First-principles data

r²SCAN+U run on BaMn(CO3)F2 (P63/m) finished: mean on-site interatomic force constant (IFC) for Ba = 76 N/m, mean on-site interatomic force constant (IFC) for Mn = 166 N/m, mean on-site interatomic force constant (IFC) for C = 921 N/m, mean on-site interatomic force constant (IFC) for O = 397 N/m, mean on-site interatomic force constant (IFC) for F = 69 N/m
r²SCAN run on Zn₂YbP₂ (P-3m1) finished: mean on-site interatomic force constant (IFC) for Yb = 89 N/m, mean on-site interatomic force constant (IFC) for Zn = 84 N/m, mean on-site interatomic force constant (IFC) for P = 141 N/m